Simulation summary

formula & space group & case & theory & result \\
\hline
PdAuAl$_{4}$(101) slab & P4/mmm & 13.7 Å slab & optB88-vdW & WF 4.51 eV \\
Ag$_{2}$CdSiSSe$_{3}$(010) slab & Cm & 8.2 Å slab & HISS & ionization energy 6.66 eV \\